Relaxed structures from a DFT study of these cases:
- an O dangling bond (backed by one Si) with added F near the interface of SiO2 on the polar faces of 4H-SiC
- an O dangling bond (backed by one Si) near the interface of SiO2 on the polar faces of 4H-SiC

They can include metastable forms and reference structures, such as a clean host or a free molecule. Learned potentials proposed many of the starting structures, and made any amorphous part.

A periodic cell (C91FH7O63Si120, charge -2), relaxed in r2SCAN:
282
Lattice="11.0972 0 0 -0.4268 11.089 0 -0.8096 0.6209 25.9901" pbc="T T T"
C 4.053 4.627 0.513
C 4.924 1.627 0.644
C 3.159 7.619 0.622
C 7.952 1.037 0.733
C 0.961 5.296 0.724
C 6.147 6.858 0.698
C 8.266 9.021 0.7
C 10.841 0.105 0.761
C 1.877 2.377 0.757
C 10.003 3.046 0.785
C 7.023 3.885 0.776
C 9.175 6.062 0.807
C 0.173 8.284 0.799
C 5.292 9.81 0.781
C 2.308 10.556 0.756
Si 3.618 2.891 1.233
Si 2.744 5.847 1.167
Si 6.586 2.169 1.345
Si 5.728 5.125 1.294
Si 7.843 7.316 1.347
Si 4.865 8.079 1.328
Si 1.886 8.813 1.338
Si 7.024 10.315 1.264
Si 1.449 0.655 1.376
Si 0.595 3.574 1.38
Si 8.729 4.313 1.385
Si -0.235 6.58 1.431
Si 9.973 9.494 1.373
Si 4.024 11.038 1.359
Si 9.625 1.359 1.491
C 2.741 5.838 3.124
C 6.585 2.147 3.233
C 3.611 2.892 3.161
C 5.72 5.107 3.194
C 7.866 7.314 3.23
C 4.868 8.067 3.213
C 1.896 8.8 3.227
C 7.025 10.307 3.187
C 4.026 11.031 3.239
C 1.459 0.664 3.256
C 9.592 1.383 3.326
C 0.61 3.604 3.259
C 8.726 4.353 3.258
C -0.231 6.567 3.284
C 9.99 9.516 3.255
Si 5.301 3.382 3.844
Si 2.332 4.121 3.822
Si 4.439 6.336 3.825
Si 6.582 8.566 3.836
Si 6.162 0.424 3.861
Si 3.175 1.173 3.857
Si 0.201 1.891 3.92
Si 8.29 2.628 3.889
Si 10.436 4.84 3.891
Si 7.429 5.59 3.856
Si 1.488 7.067 3.851
Si 9.572 7.8 3.888
Si 3.597 9.302 3.865
Si 0.609 10.021 3.879
Si 8.717 10.746 3.898
C 5.305 3.377 5.742
C 2.334 4.122 5.731
C 7.434 5.593 5.744
C 4.445 6.339 5.727
C 1.484 7.07 5.745
C 6.581 8.562 5.734
C 6.162 0.414 5.751
C 3.175 1.168 5.757
C 0.191 1.894 5.792
C 8.289 2.629 5.767
C 10.434 4.847 5.767
C 9.575 7.804 5.768
C 3.599 9.299 5.757
C 0.612 10.025 5.771
C 8.715 10.752 5.777
Si 1.472 0.665 6.408
Si 9.57 1.393 6.393
Si 6.579 2.135 6.384
Si 3.604 2.889 6.392
Si 0.63 3.626 6.386
Si 8.719 4.358 6.38
Si 5.722 5.108 6.368
Si 2.754 5.841 6.388
Si -0.226 6.576 6.378
Si 7.856 7.324 6.371
Si 4.876 8.063 6.378
Si 1.898 8.795 6.395
Si 10.001 9.528 6.405
Si 7.007 10.275 6.403
Si 4.029 11.022 6.395
C 8.722 4.357 8.25
C 5.72 5.11 8.245
C -0.222 6.582 8.248
C 7.853 7.332 8.241
C 1.47 0.669 8.289
C 9.568 1.391 8.26
C 6.575 2.127 8.26
C 3.606 2.884 8.283
C 0.634 3.628 8.257
C 2.751 5.841 8.279
C 4.879 8.063 8.267
C 1.898 8.796 8.278
C 10.002 9.534 8.283
C 7.006 10.28 8.289
C 4.028 11.019 8.283
Si 9.154 6.113 8.842
Si 7.865 0.919 8.933
Si 4.878 1.649 8.948
Si 1.9 2.401 8.933
Si 10.03 3.107 8.865
Si 6.985 3.858 8.855
Si 4.027 4.608 8.928
Si 1.044 5.347 8.922
Si 6.155 6.829 8.905
Si 3.18 7.567 8.929
Si 0.19 8.301 8.915
Si 8.288 9.046 8.919
Si 5.301 9.783 8.935
Si 2.324 10.523 8.925
Si -0.673 11.266 8.92
C 10.041 3.097 10.717
C 6.977 3.849 10.701
C 9.154 6.12 10.684
C 7.868 0.926 10.836
C 1.897 2.411 10.824
C 4.031 4.608 10.822
C 1.042 5.346 10.819
C 6.157 6.828 10.794
C 3.184 7.571 10.824
C 0.186 8.297 10.798
C 8.287 9.046 10.806
C 5.301 9.783 10.831
C 2.321 10.527 10.802
C -0.679 11.276 10.801
C 4.879 1.646 10.86
Si 8.725 4.356 11.133
Si 1.463 0.677 11.422
Si 5.76 5.09 11.419
Si -0.264 6.561 11.423
Si 7.872 7.298 11.413
Si 1.889 8.806 11.441
Si 10.007 9.546 11.418
Si 9.578 1.429 11.478
Si 6.595 2.167 11.485
Si 3.598 2.89 11.5
Si 0.595 3.627 11.478
Si 2.756 5.845 11.469
Si 4.892 8.06 11.487
Si 7.011 10.281 11.463
Si 4.015 11 11.499
C 8.737 4.343 12.852
C 1.464 0.679 13.26
C 5.801 5.079 13.292
C -0.291 6.537 13.314
C 7.892 7.269 13.299
C 1.871 8.809 13.305
C 10.009 9.563 13.276
C 7.011 10.282 13.341
C 9.576 1.457 13.437
C 6.605 2.185 13.418
C 3.582 2.897 13.408
C 0.561 3.636 13.407
C 2.775 5.855 13.35
C 4.91 8.056 13.414
C 4.012 10.984 13.411
Si 7.625 5.431 13.835
Si 8.35 2.885 13.919
Si 10.195 4.796 13.904
Si 1.422 7.075 13.915
Si 9.591 7.817 13.866
Si 0.608 10.062 13.921
Si 6.158 0.43 14.001
Si 3.144 1.148 13.98
Si 0.223 1.889 14.01
Si 5.308 3.417 14.004
Si 2.279 4.161 14.032
Si 4.534 6.298 13.954
Si 6.652 8.526 13.985
Si 8.722 10.783 13.952
Si 3.549 9.223 14.059
C 8.707 4.405 15.176
H 1.295 7.189 15.353
O 9.532 7.953 15.487
O 6.048 0.408 15.609
O 2.925 1.028 15.597
O 0.436 1.716 15.63
O 5.349 3.64 15.628
O 2.312 4.279 15.624
O 4.755 6.189 15.567
O 6.984 8.56 15.61
O 0.631 10.259 15.557
O 8.717 10.514 15.571
O 3.337 8.968 15.665
Si 8.483 9.01 16.152
Si 1.472 0.61 16.268
H 8.701 4.426 16.261
F 0.484 5.436 16.549
Si 4.969 4.92 16.591
Si 2.052 5.155 17.064
O 2.43 6.786 17.08
Si 3.089 8.231 17.127
Si 6.305 0.737 17.173
O 7.564 1.712 17.273
O 3.687 4.702 17.508
O 6.169 5.237 17.645
O 8.758 8.927 17.711
O 1.719 0.436 17.847
O 4.971 1.448 17.788
O 4.569 8.178 17.777
O 6.125 10.374 17.881
O 10.136 1.323 18.115
O 2.142 9.128 18.092
Si 8.789 2.015 18.356
O 8.792 3.695 18.432
O 1.483 4.527 18.492
Si 5.611 9.037 18.638
O 8.981 6.428 18.655
Si 8.416 7.92 18.926
Si 1.508 10.343 18.945
O 6.804 8.024 19.057
Si 4.606 2.188 19.186
Si 5.896 5.022 19.256
O 3.039 2.52 19.359
Si 8.759 4.978 19.387
O 5.471 3.486 19.488
Si 1.933 3.63 19.727
O 0.104 9.997 19.657
O 8.04 1.524 19.787
H 4.913 5.948 19.814
O 4.887 9.518 19.996
O 7.293 5.172 20.068
O 2.531 10.657 20.198
O 5.029 1.124 20.33
O 0.627 2.878 20.346
O 9.094 8.522 20.256
O 9.845 4.788 20.581
Si 4.087 10.732 20.672
Si 10.084 9.688 20.77
O 2.472 4.579 20.99
Si 8.636 1.163 21.217
Si -0.503 3.54 21.292
O 9.196 10.949 21.259
O 9.524 2.427 21.753
O 1.06 6.686 21.772
O -0.248 9.036 22.068
O 7.361 0.907 22.24
Si 1.624 5.216 22.203
O 4.527 10.621 22.242
O 0.35 4.234 22.535
Si 0.184 7.647 22.731
Si 5.623 11.506 23.055
O 9.955 6.807 23.201
O 2.478 5.503 23.57
O 5.205 1.548 23.83
O 1.117 7.934 24.045
O 8.806 4.469 24.113
O 4.116 3.699 24.237
O 9.768 2.04 24.338
O 5.062 5.988 24.318
O 3.922 8.181 24.271
O 6.666 8.242 24.283
O 2.387 10.12 24.343
O 8.7 10.372 24.341
O 6.146 10.655 24.33
O -0.009 11.233 24.337
O 2.606 1.59 24.375
Si 9.587 5.88 24.458
Si 3.66 5.17 24.613
Si 4.071 2.197 24.742
Si 5.306 7.511 24.817
Si 2.423 8.558 24.756
Si 7.303 9.671 24.833
Si 1.49 11.32 24.901
Si 9.622 11.626 24.881
Si 8.787 3.125 25.043
O 7.433 2.145 25.326
O -0.105 5.656 25.287
O 8.552 6.774 25.352
H 0.986 3.011 25.652
H 6.242 4.494 25.671
H -0.655 8.857 25.694
H 4.452 10.443 25.679

A periodic cell (C91FH7O63Si120, net moment 2 μB), relaxed in r2SCAN:
282
Lattice="11.0972 0 0 -0.4268 11.089 0 -0.8096 0.6209 25.9901" pbc="T T T"
C 4.063 4.644 0.5
C 4.935 1.643 0.639
C 3.171 7.634 0.619
C 7.964 1.051 0.727
C 0.971 5.309 0.718
C 6.16 6.872 0.693
C 8.277 9.037 0.693
C 10.853 0.12 0.755
C 1.888 2.392 0.752
C 10.014 3.06 0.78
C 7.034 3.899 0.772
C 9.185 6.075 0.806
C 0.185 8.299 0.796
C 5.305 9.825 0.774
C 2.32 10.57 0.75
Si 3.629 2.908 1.223
Si 2.756 5.864 1.16
Si 6.596 2.184 1.339
Si 5.738 5.14 1.284
Si 7.854 7.334 1.342
Si 4.878 8.095 1.321
Si 1.898 8.829 1.332
Si 7.035 10.331 1.258
Si 1.46 0.67 1.368
Si 0.605 3.587 1.374
Si 8.739 4.325 1.382
Si -0.224 6.598 1.428
Si 9.983 9.511 1.365
Si 4.035 11.053 1.351
Si 9.636 1.374 1.485
C 2.752 5.852 3.12
C 6.597 2.16 3.229
C 3.623 2.906 3.157
C 5.731 5.12 3.189
C 7.878 7.328 3.228
C 4.88 8.081 3.209
C 1.907 8.814 3.225
C 7.037 10.321 3.184
C 4.038 11.045 3.234
C 1.471 0.678 3.254
C 9.605 1.397 3.324
C 0.621 3.618 3.257
C 8.738 4.365 3.257
C -0.219 6.581 3.283
C 10.003 9.53 3.252
Si 3.187 1.188 3.849
Si 5.311 3.396 3.836
Si 2.343 4.135 3.815
Si 7.44 5.604 3.848
Si 4.45 6.35 3.816
Si 1.5 7.082 3.845
Si 6.593 8.581 3.829
Si 6.173 0.438 3.854
Si 0.212 1.904 3.914
Si 8.3 2.641 3.883
Si 10.447 4.853 3.885
Si 9.584 7.815 3.882
Si 3.609 9.316 3.857
Si 0.621 10.036 3.873
Si 8.728 10.761 3.891
C 6.174 0.426 5.75
C 5.316 3.389 5.74
C 2.347 4.133 5.732
C 7.445 5.605 5.743
C 4.457 6.352 5.724
C 1.497 7.082 5.743
C 6.594 8.575 5.732
C 3.188 1.181 5.756
C 0.204 1.906 5.792
C 8.3 2.64 5.767
C 10.446 4.859 5.767
C 9.589 7.817 5.767
C 3.611 9.313 5.755
C 0.626 10.039 5.77
C 8.728 10.764 5.776
Si 1.486 0.677 6.402
Si 9.583 1.405 6.387
Si 6.59 2.145 6.377
Si 3.617 2.9 6.385
Si 0.642 3.637 6.381
Si 8.731 4.37 6.371
Si 5.733 5.119 6.359
Si 2.767 5.852 6.38
Si -0.212 6.588 6.37
Si 7.869 7.337 6.361
Si 4.888 8.076 6.368
Si 1.912 8.807 6.387
Si 10.016 9.541 6.397
Si 7.019 10.287 6.394
Si 4.041 11.035 6.388
C 5.73 5.121 8.244
C -0.208 6.593 8.248
C 7.867 7.344 8.237
C 1.484 0.681 8.293
C 9.581 1.402 8.263
C 6.586 2.136 8.262
C 3.618 2.895 8.286
C 0.648 3.639 8.263
C 8.734 4.368 8.25
C 2.764 5.852 8.279
C 4.891 8.074 8.264
C 1.912 8.807 8.278
C 10.016 9.547 8.283
C 7.019 10.291 8.287
C 4.041 11.031 8.287
Si 6.996 3.866 8.844
Si 9.168 6.125 8.831
Si 7.88 0.927 8.927
Si 4.889 1.66 8.948
Si 1.916 2.41 8.932
Si 10.043 3.118 8.861
Si 4.038 4.617 8.924
Si 1.059 5.357 8.917
Si 6.169 6.841 8.891
Si 3.194 7.575 8.921
Si 0.204 8.312 8.907
Si 8.303 9.058 8.909
Si 5.316 9.793 8.927
Si 2.339 10.531 8.919
Si -0.658 11.277 8.918
C 10.057 3.104 10.727
C 6.987 3.857 10.694
C 9.166 6.131 10.678
C 7.885 0.934 10.838
C 1.912 2.42 10.836
C 4.041 4.618 10.83
C 1.057 5.355 10.824
C 6.17 6.839 10.786
C 3.197 7.578 10.826
C 0.198 8.308 10.796
C 8.301 9.058 10.801
C 5.317 9.793 10.829
C 2.335 10.532 10.803
C -0.663 11.287 10.807
C 4.887 1.66 10.876
Si 8.726 4.373 11.115
Si 1.479 0.685 11.424
Si 5.77 5.104 11.402
Si -0.255 6.574 11.411
Si 7.883 7.315 11.396
Si 1.901 8.812 11.435
Si 10.016 9.557 11.416
Si 9.591 1.438 11.489
Si 6.612 2.174 11.479
Si 3.604 2.91 11.521
Si 0.608 3.637 11.478
Si 2.768 5.855 11.471
Si 4.905 8.071 11.477
Si 7.025 10.293 11.462
Si 4.028 11.007 11.493
C 8.754 4.329 12.838
C 1.492 0.68 13.267
C 5.824 5.084 13.275
C -0.279 6.544 13.305
C 7.909 7.279 13.281
C 1.886 8.804 13.306
C 10.023 9.568 13.281
C 7.03 10.287 13.346
C 6.631 2.181 13.41
C 0.572 3.638 13.416
C 2.791 5.865 13.373
C 4.928 8.058 13.411
C 4.031 10.979 13.402
C 9.598 1.461 13.462
C 3.589 2.922 13.479
Si 7.637 5.458 13.811
Si 8.368 2.896 13.942
Si 10.196 4.808 13.877
Si 4.561 6.305 13.945
Si 1.424 7.083 13.916
Si 9.6 7.826 13.868
Si 0.624 10.059 13.913
Si 6.17 0.431 14.005
Si 3.174 1.14 13.99
Si 0.25 1.886 14.03
Si 5.354 3.418 13.99
Si 6.667 8.535 13.98
Si 8.736 10.788 13.974
Si 2.248 4.202 14.069
Si 3.563 9.221 14.058
C 8.697 4.472 15.153
H 1.254 7.156 15.359
O 9.537 7.943 15.493
O 6.025 0.405 15.607
O 3.01 0.964 15.612
O 0.556 1.695 15.634
O 5.514 3.634 15.612
O 4.809 6.167 15.566
O 6.989 8.548 15.605
O 0.672 10.222 15.552
O 8.732 10.504 15.593
O 1.988 4.49 15.672
O 3.344 8.925 15.665
H 8.684 4.511 16.238
Si 8.481 8.995 16.167
Si 1.554 0.555 16.254
Si 5.192 4.919 16.552
F 9.54 2.421 16.748
Si 2.389 5.132 17.12
O 2.42 6.748 17.088
Si 3.08 8.232 17.135
Si 6.189 0.707 17.192
O 7.372 1.734 17.384
O 3.874 4.574 17.413
O 6.283 5.279 17.674
O 8.735 8.917 17.726
O 4.821 1.383 17.776
O 4.531 8.117 17.818
O 6.039 10.335 17.857
O 1.232 11.504 17.852
O 2.102 9.111 18.071
Si 8.761 2.128 18.185
O 1.503 4.59 18.352
O 9.953 1.051 18.58
O 8.796 3.746 18.593
O 8.947 6.458 18.736
Si 5.562 9.02 18.666
Si 8.379 7.954 18.975
Si 1.475 10.318 18.96
O 6.765 8.029 19.084
Si 4.546 2.19 19.16
O 2.987 2.601 19.303
Si 5.9 5.01 19.275
O 5.475 3.463 19.395
Si 8.719 5.038 19.52
O 8.09 1.535 19.736
Si 1.882 3.706 19.675
H 4.845 5.905 19.744
O 0.075 9.96 19.657
O 4.83 9.528 20
O 0.529 3.014 20.219
O 7.233 5.201 20.164
O 2.496 10.657 20.194
O 4.954 1.155 20.327
O 9.033 8.579 20.299
O 9.805 4.9 20.711
Si 4.051 10.751 20.688
Si 10.066 9.711 20.808
O 2.435 4.665 20.896
Si 8.643 1.198 21.192
Si -0.528 3.603 21.311
O 9.221 10.997 21.29
O 9.522 2.469 21.739
O 1.047 6.715 21.762
O -0.253 9.057 22.086
O 7.349 0.942 22.194
Si 1.637 5.258 22.181
O 4.521 10.652 22.241
O 0.411 4.221 22.522
Si 0.183 7.666 22.745
Si 5.635 11.534 23.044
O 9.959 6.82 23.204
O 2.525 5.532 23.518
O 5.224 1.575 23.825
O 1.131 7.939 24.047
O 8.823 4.479 24.104
O 4.115 3.713 24.224
O 9.776 2.051 24.325
O 5.086 5.999 24.312
O 3.935 8.188 24.266
O 6.68 8.258 24.277
O 2.398 10.13 24.335
O 8.718 10.382 24.334
O 6.167 10.674 24.305
O 0.005 11.248 24.329
O 2.621 1.6 24.366
Si 9.589 5.892 24.459
Si 3.679 5.189 24.596
Si 4.082 2.213 24.735
Si 5.323 7.525 24.81
Si 2.438 8.571 24.752
Si 7.317 9.687 24.822
Si 1.504 11.332 24.893
Si 9.636 11.638 24.872
Si 8.798 3.135 25.036
O 7.446 2.154 25.324
O -0.097 5.677 25.285
O 8.555 6.781 25.355
H 0.995 3.025 25.647
H 6.256 4.507 25.667
H -0.644 8.871 25.69
H 4.466 10.458 25.671

A periodic cell (C91FH7O63Si120, charge -1, net moment 1 μB), relaxed in r2SCAN:
282
Lattice="11.0972 0 0 -0.4268 11.089 0 -0.8096 0.6209 25.9901" pbc="T T T"
C 4.061 4.625 0.516
C 4.931 1.625 0.645
C 3.167 7.617 0.625
C 7.958 1.034 0.734
C 0.968 5.294 0.725
C 6.154 6.856 0.7
C 8.273 9.021 0.699
C 10.848 0.104 0.762
C 1.884 2.375 0.757
C 10.011 3.044 0.784
C 7.03 3.883 0.776
C 9.181 6.061 0.809
C 0.18 8.282 0.799
C 5.3 9.808 0.78
C 2.315 10.554 0.755
Si 3.624 2.889 1.236
Si 2.751 5.845 1.171
Si 6.593 2.168 1.347
Si 5.737 5.123 1.298
Si 4.874 8.078 1.332
Si 1.893 8.811 1.34
Si 7.03 10.314 1.269
Si 1.456 0.654 1.378
Si 0.603 3.572 1.382
Si 8.735 4.311 1.387
Si -0.228 6.578 1.433
Si 7.851 7.314 1.35
Si 9.98 9.492 1.375
Si 4.031 11.035 1.361
Si 9.63 1.358 1.493
C 2.747 5.837 3.125
C 6.591 2.145 3.233
C 3.617 2.89 3.162
C 5.726 5.105 3.196
C 7.872 7.313 3.232
C 4.875 8.065 3.215
C 1.901 8.799 3.228
C 7.031 10.305 3.189
C 4.031 11.029 3.239
C 1.465 0.662 3.257
C 9.598 1.381 3.327
C 0.615 3.602 3.26
C 8.732 4.351 3.259
C -0.225 6.566 3.286
C 9.996 9.514 3.256
Si 5.306 3.38 3.845
Si 2.337 4.119 3.823
Si 4.445 6.334 3.826
Si 6.588 8.565 3.838
Si 6.168 0.422 3.862
Si 3.181 1.171 3.858
Si 0.206 1.889 3.921
Si 8.295 2.627 3.89
Si 10.442 4.838 3.892
Si 7.435 5.588 3.857
Si 1.493 7.066 3.852
Si 9.578 7.798 3.889
Si 3.603 9.3 3.866
Si 0.615 10.02 3.88
Si 8.722 10.745 3.899
C 5.309 3.375 5.743
C 2.339 4.12 5.732
C 7.439 5.591 5.745
C 4.45 6.337 5.728
C 1.489 7.068 5.746
C 6.586 8.56 5.736
C 6.166 0.412 5.753
C 3.18 1.166 5.757
C 0.196 1.892 5.793
C 8.294 2.627 5.768
C 10.438 4.845 5.768
C 9.58 7.802 5.769
C 3.603 9.297 5.758
C 0.617 10.024 5.772
C 8.72 10.75 5.778
Si 1.477 0.663 6.407
Si 9.574 1.391 6.393
Si 6.583 2.133 6.383
Si 3.608 2.887 6.391
Si 0.635 3.624 6.386
Si 8.723 4.356 6.38
Si 5.726 5.106 6.367
Si 2.758 5.839 6.387
Si -0.221 6.574 6.377
Si 7.86 7.322 6.37
Si 4.881 8.061 6.376
Si 1.903 8.793 6.394
Si 10.006 9.527 6.404
Si 7.011 10.273 6.402
Si 4.033 11.02 6.393
C 5.723 5.108 8.246
C -0.218 6.58 8.249
C 7.857 7.33 8.243
C 1.473 0.667 8.291
C 9.571 1.389 8.261
C 6.579 2.125 8.261
C 3.609 2.882 8.284
C 0.638 3.626 8.259
C 8.726 4.355 8.252
C 2.754 5.839 8.28
C 4.882 8.06 8.267
C 1.901 8.794 8.28
C 10.006 9.532 8.285
C 7.01 10.278 8.29
C 4.03 11.016 8.284
Si 9.157 6.112 8.841
Si 7.868 0.917 8.929
Si 4.881 1.647 8.943
Si 1.903 2.399 8.931
Si 10.033 3.105 8.863
Si 6.988 3.856 8.852
Si 4.03 4.606 8.925
Si 1.046 5.344 8.921
Si 6.159 6.827 8.902
Si 3.183 7.564 8.925
Si 0.193 8.298 8.913
Si 8.291 9.043 8.916
Si 5.304 9.78 8.931
Si 2.327 10.521 8.922
Si -0.67 11.264 8.918
C 10.043 3.095 10.719
C 6.979 3.848 10.701
C 9.156 6.119 10.686
C 7.87 0.923 10.837
C 1.898 2.408 10.827
C 4.033 4.606 10.822
C 1.043 5.343 10.822
C 6.159 6.826 10.796
C 3.186 7.568 10.823
C 0.187 8.295 10.799
C 8.289 9.043 10.807
C 5.304 9.781 10.83
C 2.321 10.525 10.804
C -0.677 11.273 10.804
C 4.881 1.644 10.859
Si 8.727 4.354 11.129
Si 1.464 0.676 11.42
Si 5.761 5.089 11.415
Si -0.263 6.559 11.421
Si 7.874 7.296 11.411
Si 1.891 8.802 11.433
Si 10.008 9.543 11.415
Si 9.58 1.427 11.472
Si 6.596 2.166 11.476
Si 3.6 2.889 11.494
Si 0.597 3.623 11.477
Si 2.758 5.841 11.464
Si 4.893 8.057 11.481
Si 7.013 10.278 11.456
Si 4.016 10.997 11.489
C 8.738 4.343 12.85
C 1.464 0.677 13.269
C 5.802 5.078 13.293
C 2.775 5.851 13.349
C -0.29 6.535 13.318
C 7.892 7.269 13.303
C 1.873 8.802 13.299
C 10.009 9.559 13.28
C 7.012 10.279 13.34
C 9.575 1.455 13.44
C 6.605 2.183 13.416
C 3.584 2.896 13.407
C 0.562 3.63 13.418
C 4.91 8.054 13.414
C 4.013 10.98 13.405
Si 7.623 5.432 13.829
Si 8.348 2.884 13.907
Si 10.197 4.796 13.901
Si 4.532 6.297 13.948
Si 1.424 7.071 13.911
Si 9.591 7.814 13.869
Si 0.612 10.05 13.909
Si 8.722 10.782 13.946
Si 6.158 0.427 13.979
Si 3.15 1.148 13.965
Si 0.218 1.884 14.013
Si 5.309 3.416 14
Si 2.281 4.159 14.03
Si 6.65 8.524 13.981
Si 3.55 9.219 14.049
C 8.706 4.407 15.171
H 1.302 7.186 15.35
O 9.528 7.956 15.496
O 6.051 0.405 15.597
O 2.939 1.031 15.593
O 5.349 3.637 15.63
O 2.315 4.277 15.627
O 4.74 6.189 15.567
O 6.978 8.571 15.614
O 0.653 10.235 15.552
O 8.718 10.527 15.577
O 0.412 1.68 15.657
O 3.334 8.972 15.663
Si 8.478 9.015 16.144
Si 1.501 0.583 16.239
H 8.696 4.452 16.255
F 0.477 5.431 16.549
Si 4.959 4.92 16.582
Si 2.048 5.155 17.057
O 2.42 6.786 17.095
Si 3.078 8.231 17.115
Si 6.216 0.727 17.155
O 7.463 1.756 17.301
O 3.686 4.7 17.517
O 6.159 5.242 17.645
O 8.749 8.966 17.713
O 1.661 0.44 17.839
O 4.892 1.45 17.755
O 4.558 8.18 17.773
O 6.086 10.403 17.904
O 10.037 1.412 18.028
O 2.135 9.142 18.084
Si 8.602 2.134 18.372
O 8.759 3.742 18.469
O 1.471 4.515 18.482
Si 5.58 9.043 18.644
O 8.962 6.471 18.686
Si 8.4 7.973 18.935
Si 1.5 10.348 18.939
O 6.79 8.053 19.061
Si 4.568 2.184 19.17
Si 5.851 5.02 19.245
O 3.008 2.511 19.38
Si 8.721 5.051 19.44
O 5.481 3.459 19.451
O 0.077 10.04 19.65
Si 1.909 3.635 19.73
O 8.192 1.414 19.767
H 4.853 5.92 19.812
O 4.851 9.503 20.003
O 7.243 5.184 20.078
O 2.514 10.679 20.189
O 5.043 1.108 20.281
O 0.566 2.899 20.316
O 9.071 8.575 20.268
O 9.814 4.819 20.607
Si 4.072 10.735 20.671
Si -0.987 9.685 20.805
O 2.458 4.56 20.992
Si 8.674 1.145 21.289
Si -0.519 3.573 21.313
O 9.261 10.969 21.325
O 9.488 2.468 21.753
O 1.068 6.673 21.771
O -0.209 9.016 22.064
O 7.345 0.906 22.205
Si 1.637 5.213 22.218
O 4.513 10.644 22.235
O 0.354 4.232 22.541
Si 0.203 7.627 22.75
Si 5.615 11.507 23.062
O 9.964 6.8 23.202
O 2.491 5.497 23.572
O 5.217 1.56 23.829
O 8.821 4.461 24.106
O 1.136 7.917 24.052
O 4.119 3.697 24.233
O 9.766 2.031 24.326
O 5.069 5.986 24.316
O 3.934 8.182 24.271
O 6.673 8.241 24.281
O 2.386 10.113 24.337
O 8.707 10.372 24.335
O 6.159 10.65 24.311
O -0.003 11.234 24.333
O 2.619 1.582 24.369
Si 9.59 5.876 24.466
Si 3.672 5.167 24.625
Si 4.076 2.198 24.749
Si 5.316 7.508 24.822
Si 2.437 8.556 24.765
Si 7.313 9.666 24.836
Si 1.497 11.316 24.903
Si 9.631 11.622 24.888
Si 8.794 3.121 25.046
O 7.441 2.139 25.325
O -0.098 5.658 25.287
O 8.551 6.767 25.351
H 0.994 3.009 25.652
H 6.25 4.493 25.672
H -0.649 8.855 25.694
H 4.458 10.44 25.678
